Q: What does rev-vdW-DF2//r2SCAN+rVV10 give for an inhibitor layer of benzotriazole (bound by benzotriazole + OH* → C6H4N3* + H2O) on amorphous SiO2 with 4.1 OH per 100 Å² of surface (slab cell with a surface area of 1.45 nm²) (remark: r2SCAN+rVV10 missed its lab check on layers' densities and losses; one patch of a glass that a learned potential made; the slab has a lower form)?
A: The reaction energy per molecule for raising the grafting density from 0 to 0.7 nm⁻² is 0.11 eV and the reaction energy per molecule for raising the grafting density from 0.7 to 1.4 nm⁻² is 0.17 eV.

Task: estimate the ωB97M-V//r2SCAN+rVV10 result for an inhibitor layer of (dimethylamino)trimethylsilane (bound by SiMe3(NMe2) → SiMe3(NMe2)*) on Al2O3 (amorphous, 7.2 surface F per nm²) (slab cell with a surface area of 1.11 nm²) (remark: r2SCAN+rVV10 missed its lab check on layers' densities and losses; one more molecule would fit; one patch of a glass that a learned potential made; the slab has a lower form).
Answer: reaction energy per molecule for raising the grafting density from 0 to 0.9 nm⁻² -2.00 eV and reaction energy per molecule for raising the grafting density from 0.9 to 1.8 nm⁻² -0.85 eV

Task: estimate the r2SCAN+rVV10 on rev-vdW-DF2 geometries result for an ordered monolayer of the carboxylic acid C19H38O2 (R-COOH → RCOO* + H*, R = octadecyl, H* on a surface anion) on HfO2(001) (monoclinic, clean surface) (remark: not checked against measurements; a small difference, which magnifies errors; at one density or more, includes a rearrangement of the surface).
Answer: differential reaction energy per molecule from 2.53 to 3.79 molecules/nm² (negative = favorable) -4.0 eV

Q: What does rev-vdW-DF2//r2SCAN+rVV10 give for an inhibitor layer of CF3C2H4SH (bound by CF3C2H4SH → C3H4SF3* + ½ H2) on bare Mo(110) (1.54 nm² cell) (remark: r2SCAN+rVV10 missed its lab check on layers' densities and losses; its electronic state is in doubt)?
A: The reaction energy per molecule for raising the grafting density from 3.9 to 4.6 nm⁻² is -2.37 eV, the reaction energy per molecule for raising the grafting density from 4.6 to 5.2 nm⁻² is -1.50 eV, the reaction energy per molecule for raising the grafting density from 5.2 to 5.9 nm⁻² is -1.23 eV and the reaction energy per molecule for raising the grafting density from 5.9 to 6.5 nm⁻² is 1.80 eV.

Task: estimate the r2SCAN+rVV10 result for an inhibitor layer of butylsilane (bound by SiH3(nBu) → SiC4H11* + ½ H2) on clean tungsten (110) surface (slab cell with a surface area of 1.48 nm²) (remark: this method missed its lab check on layers' densities and losses; a denser layer of further products may form).
Answer: reaction energy per molecule for raising the grafting density from 4 to 4.7 nm⁻² -2.20 eV

Q: What does r2SCAN+rVV10 give for an inhibitor layer of methoxytrimethylsilane (bound by SiMe3(OMe) → SiC4H11O* + ½ H2) on clean copper (111) surface (slab cell with a surface area of 1.48 nm²) (remark: this method missed its lab check on layers' densities and losses; the full layer is bonded otherwise than a lone molecule; the full layer is unfavourable at 200 °C and 100 Pa; this layer may not form)?
A: The reaction energy per molecule for raising the grafting density from 2 to 2.7 nm⁻² is 0.05 eV and the reaction energy per molecule for raising the grafting density from 2.7 to 3.4 nm⁻² is 1.08 eV.

Q: What does r2SCAN+rVV10 on rev-vdW-DF2 geometries give for an ordered monolayer of the alcohol C12H26O (R-OH → RO* + ½ H2, R = dodecyl) on bare Ru(0001) substrate (remark: not checked against measurements; a small difference, which magnifies errors)?
A: The differential reaction energy per molecule from 3.97 to 4.54 molecules/nm² (negative = favorable) is -1.9 eV and the differential reaction energy per molecule from 4.54 to 5.29 molecules/nm² (negative = favorable) is -0.8 eV.

Task: estimate the optB88-vdW//r2SCAN+rVV10 result for an inhibitor layer of acetylacetone (enol) (bound by Hacac → C5H7O2* + ½ H2) on clean TiN(100) surface (slab cell with a surface area of 1.78 nm²) (remark: r2SCAN+rVV10 missed its lab check on layers' densities and losses; its electronic state is in doubt).
Answer: reaction energy per molecule for raising the grafting density from 3.4 to 3.9 nm⁻² -0.14 eV